Computed values

We ran transition-state theory on r2SCAN+rVV10 (no better than guessing on published processes) on the initial uptake of MoF6 with no inhibitor on θ-TaN(0001), with a full layer of NH in the places of the next N versus amorphous Si3N4 with 4.3 NH2 and 4.3 NH per nm² (precursor at 10 Pa) (remark: this method missed its lab check on sticking probabilities; first steps on ideal surfaces, not a film's selectivity; one patch of a glass that a learned potential made; the limits are for a further step that takes 1 s or no time; the slab has a lower form; this approach missed its lab check on selectivity; uptake on NH-covered TaN may be too high) and found that its lower limit of log10 of the uptake rate on NH-covered TaN over that on Si3N4 (400 °C) is -1.9 and its upper limit of log10 of the uptake rate on NH-covered TaN over that on Si3N4 (400 °C) is 1.0.